Ca2Rh3AgO8 in R3m, #160 by HSE12s -> calculated widest gap near the Fermi level 2.357 eV
K4Na2AsBi in P-6m2, Se substituting for As, 1 in 4 by hybrid DFT (HSE06) (remark: doubtful) -> net spin moment of the cell 1 μB
Dy2O2S in P-3m1, #164, (11-20) surface plane, 3.8 Å slab by DFT (PBEsol) -> density of states within about 0.2 eV of the Fermi level 2.573 states/eV per atom, spin polarisation near the Fermi level -100 %, largest spin moment on one atom 4.742 μB
CdInSbSe in R3m, #160 by hybrid DFT (HSE06) -> formation energy -0.46 eV per atom
Zr2Ti2CrN5 in I4mm, (110) surface, 6.6 Å film by DFT (r2SCAN) (remark: not the ground state) -> density of states within about 0.2 eV of the Fermi level 0.297 states/eV per atom, spin polarisation near the Fermi level -1.09 %, largest spin moment on one atom 2.899 μB
beta-W, substitutional yttrium atom (14-fold site), 1 in every 32 substituted by hybrid DFT (HSE06) (remark: doubtful) -> substitution energy 3.06 eV
LiAc2FeO6 in Fm-3m, #225, neutral oxygen vacancy defect, 40 atoms per supercell by DFT (r2SCAN) (remark: not the ground state) -> net spin moment of the cell 12 μB, largest spin moment on one atom 2.984 μB
Cs2Te3 in Cmc21, #36, (110) surface plane, 6.9 Å slab by DFT (r2SCAN) -> mean distance to the nearest neighbour 3.179 Å, distance between the film's outermost nuclei 5.814 Å, shortest distance between two atoms 2.777 Å
SrLaO4 in Cm, (010) surface, 4.1 Å film by hybrid DFT (HSE06) (remark: doubtful: it includes the strain energy of another functional's geometry) -> surface energy 0.69 J/m²
Y3C2 in R-3m, #166 by DFT-LDA -> calculated band gap 0.00 eV
CsRb4I5 in R-3m, Ba substituting for Rb (site 2 of 2), 1 in 12 by PET-OMat-S+D3(BJ) (machine-learned potential) -> substitution energy 0.26 eV
BaSr2Mg in C2/m, #12, silver substitutional on magnesium, 1 in every 8 substituted by HSEsol -> density of states within about 0.4 eV of the Fermi level 0.919 states/eV per atom